First-principles data

an O vacancy with 2 Y in place of 2 Hf beside it near the interface of amorphous HfO2 on amorphous InGaZnO4, 0.0 Å into the amorphous HfO2 from interface 1 by HISS (remark: one site in one model; includes a wider rearrangement of the stack; a lower structure may be missing; a nearby site is lower; a lower state of another sort isn't counted; a hybrid's energy for a metal is a doubtful reference; not checked against measurements) -> passivation reaction energy (negative if exothermic) exchanging atoms with hcp Y and hcp Hf (Fermi level at mid-gap of amorphous InGaZnO4) 4.39 eV